First-principles data

Crystal  Symmetry  System  Theory  Remark  Result
AlIn4NSb4  R3m  -  PET-OMAD-S (machine-learned potential)  -  compression modulus 47 GPa
MnRu2Li  R-3m  at 3 GPa  PBEsol+DMFT  -  maximum long-time d-shell magnetic moment in the paramagnetic phase 1.334 μ_B; instantaneous d-shell moment (maximum over sites) 2.378 μ_B; ratio of the quasiparticle effective mass to the band mass 2.093
Al3Rh2Ru  P4/mmm  -  r²SCAN  -  a-axis lattice constant 2.980 angstrom; unit-cell parameter c 8.920 angstrom; density 8.130 g cm⁻³; average nearest-neighbor distance 2.560 angstrom
Fe6CSi2  P-62m  no spin  LDA  -  electronic density of states near the Fermi level (within about 0.2 eV) 1.530 states/eV per atom
ZnPt4Co  P4/mmm  -  rVV10  without LO-TO splitting  highest optical phonon frequency at Γ 234 cm^-1
SbOI (antimonyl iodide)  P4/nmm  -  HSE06+BSE  -  median optical excitation energy 4.354 eV
Al6FeGe2  P-62m  -  MACE-MPA-0 (machine-learned potential)  -  elastic constant C44 25.70 GPa; Poisson's ratio (Voigt–Reuss–Hill average) 0.373; polycrystalline longitudinal sound velocity 5.237 km/s; polycrystalline transverse sound velocity 2.358 km/s; Debye temperature derived from elastic moduli 315.0 K
Sn2WS2Se4  P3m1  3 GPa  mBEEF  -  electronic density of states near the Fermi level (within about 0.2 eV) 0.170 states/eV per atom
Re4EuGe2  Pnnm  -  PBE+U  -  enthalpy of formation -0.11 eV per atom
AuAs3O6  P2/m  -  PBEsol  -  As-site bond distance averaged over the first neighbor shell 2.268 angstrom
Li2GeTe3  P1  -  AK13  -  calculated band-gap energy 0.98 eV
Zr6C3N  C2  -  PBEsol  -  enthalpy of formation -1.00 eV per atom